r²SCAN gives Co3Fe5 (space group Pn-3m) a density of 8.29 g/cm³, a decomposition energy ΔE_d (compound minus competing phases) of 65 meV/atom, a crystal binding energy relative to isolated atoms of 4.80 eV per atom and a DOS at E_F of 0.42 per eV per atom.

r²SCAN predicts that Ba2O(SeO4) (space group C2/m) has a magnetic moment of 0.00 Bohr magnetons per atom.

HSE06 predicts that CsCrV2O7 (space group P2/c) (remark: the magnetic order is undecided) has a site magnetic moment (max.) of 2.41 μ_B, a saturation magnetization of 0.24 T and an energy change from FM to the most stable non-FM ordering of 0.0 meV per magnetic atom.

r²SCAN predicts that the (001) surface of GdMgSn (space group I4/mmm) has a surface energy γ of 0.77 J/m2.

r²SCAN predicts that VInO4-V has a magnetic moment of 0.00 Bohr magnetons per atom.

r²SCAN gives ZrSc2N3 (space group P-3m1) a magnetic moment of 0.00 Bohr magnetons per atom.

r2SCAN+rVV10 predicts that SrRbI3 (space group Cmcm) has a density of 4.15 g/cm³, a decomposition energy ΔE_d (compound minus competing phases) of -1 meV/atom and a crystal binding energy relative to isolated atoms of 3.30 eV per atom.

r2SCAN+U gives CrNa4O5 (space group I4) a calculated direct gap E_g^dir of 1.43 eV.

r²SCAN gives Pd2Th3Ge4 (space group C2/m) an average volume per atom of 22.0 Å3/atom.

r2SCAN+U predicts that double perovskite IrNiLa2O6 has a site magnetic moment (max.) of 1.66 μ_B, a saturation magnetization of 0.094 T and an energy change from FM to the most stable non-FM ordering of -8 meV per magnetic atom.

r²SCAN gives Ir2Y2Si (space group C2/c) a bulk modulus B of 132 GPa.

r2SCAN+DMFT at 600 K with a fixed double counting gives Ga3CoYGe (space group I4mm) a spectral weight on magnetic ions normalised to the total at the poorer edge of the DMFT energy gap, assigned 0 if there is no gap or a broad band sets it of 0.00 %.